First-principles data

Formula  Space group  Method  Result
MoMn2Co  Fm-3m  r²SCAN  interband contribution to ε_2 at 3 eV 32; interband contribution to ε_2 at 5 eV 9.8
Sn9MgLa2  P4/mmm  r²SCAN  interband contribution to ε_2 at 0.5 eV 171; interband contribution to ε_2 at 0.75 eV 112; interband contribution to ε_2 at 1 eV 73; interband contribution to ε_2 at 1.25 eV 49; interband contribution to ε_2 at 1.5 eV 34; interband contribution to ε_2 at 2 eV 21
Al2Au4TiSc  P4/mmm  r²SCAN  interband contribution to ε_2 at 3 eV 14; interband contribution to ε_2 at 5 eV 7.7
Pd3RuSc4  P4/mmm  r²SCAN  interband contribution to ε_2 at 0.5 eV 57; interband contribution to ε_2 at 0.75 eV 39; interband contribution to ε_2 at 1 eV 22; interband contribution to ε_2 at 1.25 eV 16; interband contribution to ε_2 at 1.5 eV 12; interband contribution to ε_2 at 2 eV 9.6
Hf4C2AsTe  P-6m2  r²SCAN  interband contribution to ε_2 at 3 eV 9.2; interband contribution to ε_2 at 5 eV 10
InCu4Mg  F-43m  r²SCAN  interband contribution to ε_2 at 0.5 eV 35; interband contribution to ε_2 at 0.75 eV 39; interband contribution to ε_2 at 1 eV 19; interband contribution to ε_2 at 1.25 eV 11; interband contribution to ε_2 at 1.5 eV 9.3; interband contribution to ε_2 at 2 eV 30
Ga2AuIrLa  P4/nmm  r²SCAN  interband contribution to ε_2 at 0.5 eV 78; interband contribution to ε_2 at 0.75 eV 52; interband contribution to ε_2 at 1 eV 37; interband contribution to ε_2 at 1.25 eV 27; interband contribution to ε_2 at 1.5 eV 23; interband contribution to ε_2 at 2 eV 16
Pt5Ru  P4/mmm  r²SCAN  interband contribution to ε_2 at 0.5 eV 269; interband contribution to ε_2 at 0.75 eV 129; interband contribution to ε_2 at 1 eV 63; interband contribution to ε_2 at 1.25 eV 41; interband contribution to ε_2 at 1.5 eV 31; interband contribution to ε_2 at 2 eV 24
SnTa2  I4/mmm  r²SCAN  interband contribution to ε_2 at 3 eV 16; interband contribution to ε_2 at 5 eV 16
AuPd3B  Pm-3m  r²SCAN  interband contribution to ε_2 at 0.5 eV 57; interband contribution to ε_2 at 0.75 eV 68; interband contribution to ε_2 at 1 eV 49; interband contribution to ε_2 at 1.25 eV 38; interband contribution to ε_2 at 1.5 eV 32; interband contribution to ε_2 at 2 eV 27
Pd4TiMg3  P4/mmm  r²SCAN  interband contribution to ε_2 at 3 eV 7.9; interband contribution to ε_2 at 5 eV 6.9
Rh3LaSi2  Imma  r²SCAN  interband contribution to ε_2 at 0.5 eV 36; interband contribution to ε_2 at 0.75 eV 40; interband contribution to ε_2 at 1 eV 32; interband contribution to ε_2 at 1.25 eV 25; interband contribution to ε_2 at 1.5 eV 26; interband contribution to ε_2 at 2 eV 22
ZnSc3N  Imma  r²SCAN  interband contribution to ε_2 at 3 eV 13; interband contribution to ε_2 at 5 eV 7.5
PbPdYb  P-62m  r²SCAN  interband contribution to ε_2 at 3 eV 9.8; interband contribution to ε_2 at 5 eV 7.1
Al4GaIr5  P4/mmm  r²SCAN  interband contribution to ε_2 at 3 eV 12; interband contribution to ε_2 at 5 eV 8.0
Al8Ag3Ba3  Immm  r²SCAN  interband contribution to ε_2 at 0.5 eV 61; interband contribution to ε_2 at 0.75 eV 39; interband contribution to ε_2 at 1 eV 25; interband contribution to ε_2 at 1.25 eV 25; interband contribution to ε_2 at 1.5 eV 24; interband contribution to ε_2 at 2 eV 23